Calculated properties

Calculations on N-doped PtSi(110)/Si(111) interface (N on Si site) (1.3×10¹⁴ per cm²) with hybrid DFT (HSE06) (remark: another sort of site lies lower; an idealized interface; the same calculation in r2SCAN failed its lab check) yield an electron injection barrier at the contact of 0.81 eV and a Φ_Bp of 0.34 eV.
Calculations on Au5Sn on ZnO(10-10) with r²SCAN with HSE06 band edges (remark: this method failed its lab check) yield an E_c − E_F at the interface of 0.00 eV and an E_F − E_v at the interface of 2.50 eV.
Calculations on β-Ga2O3(001) with a ScAs overlayer with r²SCAN with HSE06 band edges (remark: this method failed its lab check) yield an E_c − E_F at the interface of 0.09 eV and an E_F − E_v at the interface of 4.10 eV.
With r²SCAN+rVV10 with HSE06 band edges, we obtain for the bcc Mo(110)/orthorhombic YF3(010) interface (remark: this method failed a lab check: a barrier's change between two metals on one substrate) an E_c − E_F at the interface of 3.33 eV and an E_F − E_v at the interface of 6.98 eV.
With r²SCAN with HSE06 band edges, we obtain for c-BN(001) with a NbSi2 overlayer (remark: this method failed its lab check) an E_c − E_F at the interface of 3.14 eV and an E_F − E_v at the interface of 2.64 eV.
Calculations on a W(100) contact to ML SnS2 with r²SCAN+rVV10 with HSE06 band edges (remark: the sheet didn't stay whole; this method failed a lab check: a barrier's change between two contacts, against spectra) yield an E_c − E_F at the interface of 0.849 eV and an E_F − E_v at the interface of 1.614 eV.
With r²SCAN with HSE06 band edges, we obtain for AlGaSb2(001) with an OsO2 overlayer (remark: this method failed its lab check) an E_c − E_F at the interface of 0.58 eV and an E_F − E_v at the interface of 0.26 eV.
With r²SCAN+rVV10 with HSE06 band edges, we obtain for the hexagonal C(0001)/trigonal SrGeTeO6(11-22) interface (remark: this method failed a lab check: a barrier's change between two metals on one substrate) an E_c − E_F at the interface of 1.29 eV and an E_F − E_v at the interface of 3.96 eV.
Calculations on a Ge0.6Mg0.4O1.6 gate dielectric on GaN with r²SCAN with hybrid band edges (remark: a learned potential made the glass; this method failed a lab check: barrier for electrons) yield a conduction band offset (Ge0.6Mg0.4O1.6 relative to GaN) of 1.127 eV.
Calculations on Si(110) with a Hf2Si overlayer, with interfacial Ge with r²SCAN with HSE06 band edges (remark: this method failed its lab check) yield an E_c − E_F at the interface of 0.37 eV and an E_F − E_v at the interface of 0.74 eV.
Calculations on P63/mmc Mo2GaC(0001) on Pn-3m Cu2O(111) with r²SCAN+rVV10 with HSE06 band edges (remark: this method failed a lab check: a barrier's change between two metals on one substrate) yield an E_c − E_F at the interface of 0.72 eV and an E_F − E_v at the interface of 1.23 eV.
With r²SCAN+rVV10 with HSE06 band edges, we obtain for Pm-3m NbO(110) on Ia-3 Lu2O3(110) (remark: this method failed a lab check: a barrier's change between two metals on one substrate) an E_c − E_F at the interface of 1.34 eV and an E_F − E_v at the interface of 4.37 eV.
With r²SCAN+rVV10 with HSE06 band edges, we obtain for the cubic AuZn(100)/orthorhombic GeAsSe(001) interface (remark: this method failed a lab check: a barrier's change between two metals on one substrate) an E_c − E_F at the interface of 0.75 eV and an E_F − E_v at the interface of 1.53 eV.
Calculations on Pm-3m RuAl(100) on Pnma SrCO3(001) with r²SCAN+rVV10 with HSE06 band edges (remark: this method failed a lab check: a barrier's change between two metals on one substrate) yield an E_c − E_F at the interface of 2.14 eV and an E_F − E_v at the interface of 4.27 eV.
With r²SCAN+rVV10 with HSE06 band edges, we obtain for P4/mmm CoPt(001) on Cmc21 SrBi2Ta2O9(100) (remark: this method failed a lab check: a barrier's change between two metals on one substrate) an E_c − E_F at the interface of 0.80 eV and an E_F − E_v at the interface of 2.93 eV.
With r²SCAN+rVV10 with HSE06 band edges, we obtain for the fcc Au(100)/orthorhombic Sr2In2O5(100) interface (remark: this method failed a lab check: a barrier's change between two metals on one substrate) an E_c − E_F at the interface of 1.86 eV and an E_F − E_v at the interface of 0.44 eV.
With DFT (r2SCAN), we obtain for NiSi0.5Ge0.5(10-1)//Si0.5Ge0.5(111) interface, W on Ni site (1.88×10¹⁴ per cm²) (remark: a nearly equal site gives another shift; an idealized interface; this method failed its lab check) an electron injection barrier at the contact of 0.40 eV and a Φ_Bp of 0.20 eV.
Calculations on TaSn2 on Ge(111) with r²SCAN with HSE06 band edges (remark: this method failed its lab check) yield an E_c − E_F at the interface of 0.66 eV and an E_F − E_v at the interface of 0.00 eV.
With r²SCAN+rVV10 with HSE06 band edges, we obtain for the orthorhombic Y4C5(010)/CaFe2O4-type SrY2O4(100) interface (remark: this method failed a lab check: a barrier's change between two metals on one substrate) an E_c − E_F at the interface of 1.48 eV and an E_F − E_v at the interface of 3.82 eV.
With r²SCAN with HSE06 band edges, we obtain for H-terminated diamond(111) with a Ta3B4 overlayer (remark: this method failed its lab check) an E_c − E_F at the interface of 4.80 eV and an E_F − E_v at the interface of 0.50 eV.
Calculations on a Ti0.9Al0.1O1.95 gate dielectric on Ge with r²SCAN with hybrid band edges (remark: a learned potential made the glass; this method failed its lab check) yield a conduction band offset (Ti0.9Al0.1O1.95 relative to Ge) of 1.096 eV and a valence band offset (hole barrier) of 3.04 eV.
Calculations on F as an interstitial at the interface of TiGe2(010) on Ge(001) (1.24×10¹⁴ per cm²) with hybrid DFT (HSE06) (remark: another sort of site lies lower; an idealized interface; the same calculation in r2SCAN failed its lab check) yield an electron injection barrier at the contact of 0.62 eV and a Φ_Bp of 0.13 eV.
With r²SCAN+rVV10 with HSE06 band edges, we obtain for a Pd(111) contact to ML PtS2 (remark: this method failed a lab check: a barrier's change between two contacts, against spectra) an E_c − E_F at the interface of 1.262 eV and an E_F − E_v at the interface of 1.388 eV.
With r²SCAN+rVV10 with HSE06 band edges, we obtain for an As(0001) contact to ML MoSSe (S side down) (remark: this method failed a lab check: a barrier's change between two contacts, against spectra) an E_c − E_F at the interface of 0.201 eV and an E_F − E_v at the interface of 1.747 eV.